La6P2Se3S (C2/m, no. 12)
functional: r²SCAN+rVV10
N(EF): 0.40 per eV per atom

Rb3Ag2FeF9 (P-3m1)
functional: r²SCAN+U
N(EF): 0.18 per eV per atom

PdBaN (P4_2/mmc, no. 131)
functional: r²SCAN
N(EF): 0.42 per eV per atom

Ta2NbW3Mo6 (Immm)
functional: r²SCAN
N(EF): 0.47 per eV per atom